Calculated properties

Cs2Li2HfSe4 (C222, orthorhombic), substitutional Sr impurity at the Cs site (Sr(Cs)), on 1 of 8 sublattice sites by r²SCAN => net spin magnetic moment per cell 1 μ_B, largest single-site spin moment (m_max) 0.150 μ_B
Cr2TiTa2C5 (R3m, rhombohedral), substitutional Mn impurity at the Ti site (Mn(Ti)), on 1 of 4 sublattice sites by r²SCAN (remark: not the ground state; doubtful: two programs disagree under PBEsol) => net spin magnetic moment per cell 20.77 μ_B
YInAl2N4 (I-4), neutral Y vacancy, 40-atom cell by r²SCAN => net spin magnetic moment per cell 3 μ_B, largest single-site spin moment (m_max) 0.521 μ_B
MgCu2SiS4 (Pmn21, orthorhombic), substitutional Br impurity at the S site (Br(S)) (site 2 of 3), on 1 of 16 sublattice sites by r²SCAN => net spin magnetic moment per cell 1 μ_B, largest single-site spin moment (m_max) 0.278 μ_B
GeSe2 (I-42d, tetragonal), substitutional Li impurity at the Ge site (Li(Ge)), on 1 of 10 sublattice sites by r2SCAN+rVV10 => net spin magnetic moment per cell 3 μ_B, largest single-site spin moment (m_max) 0.308 μ_B
Ga4VO8 (C2/m), Sn substituting for Ga (4-fold site), 1 in 8 by BLYP => net spin magnetic moment per cell 2.945 μ_B, largest single-site spin moment (m_max) 1.395 μ_B
Cs2Al2P2S (C2/m, monoclinic), neutral antisite P on the S sublattice (P(S)), 35 atoms/cell by r²SCAN => net spin magnetic moment per cell 1 μ_B, largest single-site spin moment (m_max) 0.444 μ_B
chalcopyrite CdSiAs2, substitutional Sn impurity at the Cd site (Sn(Cd)), on 1 of 8 sublattice sites by HSE (remark: doubtful) => net spin magnetic moment per cell 0.000 μ_B
MnSe (Pmm2, orthorhombic), substitutional Cr impurity at the Mn site (Cr(Mn)) (7-fold site), on 1 of 12 sublattice sites by r2SCAN+rVV10 => net spin magnetic moment per cell 1 μ_B, largest single-site spin moment (m_max) 4.373 μ_B
Ba3NiO4 (R-3c, rhombohedral), substitutional P impurity at the O site (P(O)) (next to 6 Ba), on 1 of 16 sublattice sites by r2SCAN+rVV10 => net spin magnetic moment per cell 9 μ_B, largest single-site spin moment (m_max) 1.463 μ_B
Cs2Cu3SnF12 (R-3m, rhombohedral), neutral Cs vacancy (V(Cs)), 36 atoms/cell by r2SCAN+D3(BJ) (remark: not the ground state; doubtful: the moment doesn't fit the electron count, so bands are partly filled on this k-mesh) => net spin magnetic moment per cell 6.556 μ_B, largest single-site spin moment (m_max) 0.860 μ_B
NiSeO4 (Cmcm, orthorhombic), substitutional Nb impurity at the Se site (Nb(Se)), on 1 of 6 sublattice sites by PBEsol+U => net spin magnetic moment per cell 11 μ_B, largest single-site spin moment (m_max) 1.744 μ_B